gas-phase reaction MoOCl2I2 + HI → MoOClI3 + HCl | ωB97M-V//ωB97X-D3(BJ) | κ_Eckart (highest TS, 100 °C) 1.1 | κ_Eckart (highest TS, 200 °C) 1 | κ_Eckart (highest TS, 300 °C) 1 | κ_Eckart (highest TS, 400 °C) 1
abstraction Zn(C2H5)2(g) + O(g) → Zn(C2H4)(C2H5)(g) + OH(g) | ωB97M-V//ωB97X-D3(BJ) | κ_Eckart (highest TS, 100 °C) 1 | κ_Eckart (highest TS, 200 °C) 1 | κ_Eckart (highest TS, 300 °C) 1 | κ_Eckart (highest TS, 400 °C) 1
the gas-phase ligand exchange SiH3Br + AlH3 → SiH4 + AlH2Br | ωB97M-V//ωB97X-D3(BJ) | κ_Eckart (highest TS, 100 °C) 1 | κ_Eckart (highest TS, 200 °C) 1 | κ_Eckart (highest TS, 300 °C) 1 | κ_Eckart (highest TS, 400 °C) 1
gas-phase silylation reaction MoOCl3 + Si2Cl6 → MoO(SiCl3)Cl2 + SiCl4 | ωB97M-V//ωB97X-D3(BJ) | κ_Eckart (highest TS, 100 °C) 1 | κ_Eckart (highest TS, 200 °C) 1 | κ_Eckart (highest TS, 300 °C) 1 | κ_Eckart (highest TS, 400 °C) 1